DFT results

Within AM05, InSb (indium monoantimonide) (space group Immm, #71) is found to have a DOS within ~0.2 eV of E_F of 0.396 states/eV per atom and a mean Fermi velocity ⟨v_F⟩ of 12.30 10⁵ m/s.
ZrMoCN (space group P3m1, #156) ([11-20]–[1-100] shear strain: +3.38%) was studied in vdW-DF-cx, where its DOS within ~0.2 eV of E_F equals 0.701 states/eV per atom, its mean Fermi velocity ⟨v_F⟩ equals 3.188 10⁵ m/s, its E_strain equals 6.163 meV atom⁻¹ and its shear component of the stress tensor equals 5.016 GPa.
Within PW91, LiLaBi2 (space group P4/nmm, #129) (ε_[110] = -0.75%, uniaxial) (remark: doubtful) is found to have a DOS within ~0.2 eV of E_F of 0.237 states/eV per atom.
Within WC, WMo3N4 (space group P-6m2, #187) ([11-20]–[1-100] shear strain: +3.38%) is found to have a DOS within ~0.2 eV of E_F of 0.375 states/eV per atom.